First-principles data

Within PET-MAD-S 1.6 (machine-learned potential), V3MoN2 (P3m1) is found to have a lowest optical phonon frequency at Γ (imaginary shown as negative) of 51.06 1/cm. UNi₅Al₂ (I4/mmm) was studied in MACE-MPA-0 (machine-learned potential), where its lowest optical phonon frequency at Γ (imaginary shown as negative) equals 89.34 1/cm. Pb2CdS3 (Immm) was studied in PET-OMat-S (machine-learned potential), where its lowest optical phonon frequency at Γ (imaginary shown as negative) equals -50.89 1/cm. Ca₂BiTaO₆ (Amm2) was studied in MACE-MPA-0+D3(BJ) (machine-learned potential), where its lowest optical phonon frequency at Γ (imaginary shown as negative) equals -45.20 1/cm. A two-dimensional crystal of ZrSiTe (zirconium silicon telluride) (uniaxial Δa/a_0 = +3%, with a the shortest lattice vector) was studied in PBEsol, where its lowest optical phonon frequency at Γ (imaginary shown as negative) equals 64.72 1/cm. Ti₂SnSiO₈ (Imm2) was studied in SevenNet-0+D3(BJ) (machine-learned potential), where its lowest optical phonon frequency at Γ (imaginary shown as negative) equals 87.66 1/cm. Within MACE-MPA-0 (machine-learned potential), Ti₂MoNi (P4/mmm) is found to have a lowest optical phonon frequency at Γ (imaginary shown as negative) of 120.7 1/cm. Tl2GeClBr5 (I4mm) was studied in PET-OMat-S (machine-learned potential), where its lowest optical phonon frequency at Γ (imaginary shown as negative) equals -29.24 1/cm.